[PBEsol] MgH4As2O8 (space group P-1): calculated min. direct gap = 3.561 eV